First-principles data

compound & symmetry & theory & remark & E$_{form}$ [eV atom⁻¹] \\
\hline
CuAg$_{3}$Sb$_{4}$ & Cm & r2SCAN-L & doubtful: it includes the strain energy of another functional's geometry & 0.20 \\
Co$_{8}$Pt$_{3}$ & C2/m & PBEsol & - & -0.04 \\
Ti12Al3CdP2 & P-6 & PET-OMat-S (machine-learned potential) & - & -0.49 \\
UWB$_{4}$ & Cmmm & PET-OMat-S (machine-learned potential) & - & -0.51 \\
HfTaNb & I4mm & r2SCAN+SOC & doubtful: it includes the strain energy of another functional's geometry & 0.07 \\
Tl$_{2}$HfCl$_{4}$IBr & Cm & PBEsol & - & -1.41 \\
Ba$_{3}$RuO$_{5}$ & Immm & PBEsol & - & -2.27 \\
Y$_{3}$Rh$_{2}$PdIn$_{3}$ & P$\bar{6}$2m & rev-vdW-DF2 & doubtful: it includes the strain energy of another functional's geometry & -0.78 \\